Within PBE+U, RbNiHfF7 (rubidium nickel hafnium fluoride) (space group Cmcm) is found to have a lattice constant a of 6.526 Å, a b of 11.29 Å and a cell length c of 8.080 Å.
Within PET-MAD-S 1.6 (machine-learned potential), ordered Hg0.5Mg0.5Se0.5Te0.5 (space group R3m) is found to have a single-crystal elastic constant C44 of 13.75 GPa, a ν (Hill average) of 0.344, a longitudinal sound speed in the polycrystalline material of 3.258 km/s, a S-wave velocity of the polycrystalline material of 1.588 km/s and a Debye temperature (elastic) of 168.9 K.